DFT results

HISS run on Mg25Mn2Se27 (I-4m2), middle pair (remark: doubtful: it includes the strain energy of another functional's geometry) finished: pairwise interaction energy ΔE_int (positive = repulsive) = 0.000 eV
PBEsol run on Cu8Au7V (C2/m, #12), dopants far apart (remark: doubtful) finished: pairwise interaction energy ΔE_int (positive = repulsive) = -0.188 eV
r²SCAN run on Ba4Sr2O5N (C2), close pair (remark: doubtful: it includes the strain energy of another functional's geometry) finished: pairwise interaction energy ΔE_int (positive = repulsive) = 0.175 eV
MACE-MPA-0 (machine-learned potential) run on In6Au5CuCo3 (P31m, #157), middle impurity pair finished: pairwise interaction energy ΔE_int (positive = repulsive) = -0.038 eV